DFT results

dipotassium tetrafluorozincate (I4/mmm, No. 139) was studied in PBEsol, where its minimum optical phonon frequency ω$_{min}$ at the Γ point (imaginary modes negative) equals 100.4 cm-1.
Na2TiTeO6 (R3) (-0.8% biaxial strain in the (0001) plane) was studied in PBEsol, where its minimum optical phonon frequency ω$_{min}$ at the Γ point (imaginary modes negative) equals 156.6 cm-1.